Simulation summary

At the r2SCAN + transition-state theory with r2SCAN vibrations level, a single W adatom on the Si-terminated C11b WSi<sub>2</sub>(112) surface (surface reconstructed within the as-cleaved cell, lowest-energy structure found) (remark: this method missed its lab check on pure metals' adatoms; its lowest form is W on Si's site plus Si adatom; a lower path may exist; may depend on the cell's size; uses lower magnetic states in which it wasn't relaxed; this form of the face wouldn't be stable in equilibrium) shows a log10 of the defect diffusion coefficient in cm²/s at 300 °C perpendicular to [11-1] of -14.0.